Simulation summary

We ran transition-state theory on r²SCAN+rVV10 on a single adatom of Co at a step of type A (square microfacet) on Cu(111) (remark: this method missed its lab check on barriers; only a scale, as the barrier is under 3 kT) and found that its on-terrace surface-diffusion hopping rate per path at 25 °C is 3.3e+11 s⁻¹, its on-terrace surface-diffusion hopping rate per path at 100 °C is 4.5e+11 s⁻¹, its on-terrace surface-diffusion hopping rate per path at 250 °C is 6.5e+11 s⁻¹ and its on-terrace surface-diffusion hopping rate per path at 400 °C is 8e+11 s⁻¹.
We ran transition-state theory on PBEsol on a lone rhodium adatom at an A step on Rh(111) whose edge has magnesium in every second site (remark: the same calculation in r2SCAN+rVV10 missed its lab check on barriers; the adatom is metastable, as it's lower once it enters or rearranges the surface; the added element's arrangement is assumed) and found that its on-terrace surface-diffusion hopping rate per path at 25 °C is 1.5e+09 s⁻¹, its on-terrace surface-diffusion hopping rate per path at 100 °C is 6.6e+09 s⁻¹, its on-terrace surface-diffusion hopping rate per path at 250 °C is 3.5e+10 s⁻¹ and its on-terrace surface-diffusion hopping rate per path at 400 °C is 8.9e+10 s⁻¹.
When an isolated Mo adatom at an Sn-alloyed close-packed step edge on Mo(110) (Sn in alternate edge sites) is calculated with transition-state theory on r²SCAN+rVV10 (remark: this method missed its lab check on barriers; the adatom is metastable, as it's lower once it enters or rearranges the surface; the slab's magnetism may be an artefact; the added element's arrangement is assumed), the on-terrace surface-diffusion hopping rate per path at 25 °C is 110 s⁻¹, the on-terrace surface-diffusion hopping rate per path at 100 °C is 12000 s⁻¹, the on-terrace surface-diffusion hopping rate per path at 250 °C is 2.8e+06 s⁻¹ and the on-terrace surface-diffusion hopping rate per path at 400 °C is 5.7e+07 s⁻¹.
When a lone iridium adatom at an A step on Ir(111) whose edge has indium in every second site is calculated with transition-state theory on RPBE with r²SCAN+rVV10's prefactor (remark: the same calculation in r2SCAN+rVV10 missed its lab check on barriers; the adatom is metastable, as it's lower once it enters or rearranges the surface; the added element's arrangement is assumed), the on-terrace surface-diffusion hopping rate per path at 25 °C is 84000 s⁻¹, the on-terrace surface-diffusion hopping rate per path at 100 °C is 2.7e+06 s⁻¹, the on-terrace surface-diffusion hopping rate per path at 250 °C is 1.4e+08 s⁻¹ and the on-terrace surface-diffusion hopping rate per path at 400 °C is 1.2e+09 s⁻¹.